DFT results

Rh substituting for Zn (Rh_Zn) in cubic ordered ZnSe0.25S0.75 [P-43m, No. 215] (chemically ordered alloy) was studied in r²SCAN with HSE06 band edges (remark: less sure for a partly filled d or f shell; a charge may not be stable; the host's gap may be too narrow), where its (+/2+) defect level above the top of the valence band equals 0.21 eV and its (+/2+) defect level below the bottom of the conduction band equals 2.83 eV.
Within DD-PBE0 on r²SCAN geometries, an interstitial Ca impurity in hydrogenated silicon carbonitride dielectric (amorphous SiCN:H, [H] = 21 at.%) (averaged over cells with only the lowest-energy site of each counted) (remark: not checked against measurements; the glass is a bond-switching model; the guest binds to a flaw of the glass in some cells; a charge between them is left out, as it didn't stay on the guest) is found to have a (0/2+) defect level above the top of the valence band of 1.60 eV.
Ir on a lattice site (Ir_Si) in diamond cubic Si (overall spin moment 1 μB when the defect charge is 0, 0 μB when it is -1) was studied in DD-r²SCAN, where its (-/0) defect level above the top of the valence band equals 0.96 eV and its (-/0) defect level below the bottom of the conduction band equals 0.19 eV. Measurements on Si (Fd-3m) find a defect level below the conduction band of 0.24 eV (for Ir, acceptor, substitutional, DLTS).
As substituting for Se (As_Se) in tetragonal ordered Mg0.5Zn0.5Se [P-4m2, No. 115] (chemically ordered alloy) was studied in r²SCAN+rVV10 with HSE06 band edges (remark: a charge may not be stable; the host's gap may be too narrow; this method missed its lab check), where its (+/2+) defect level above the top of the valence band equals 0.20 eV, its (+/2+) defect level below the bottom of the conduction band equals 2.75 eV, its (0/+) defect level above the top of the valence band equals 0.26 eV and its (0/+) defect level below the bottom of the conduction band equals 2.69 eV.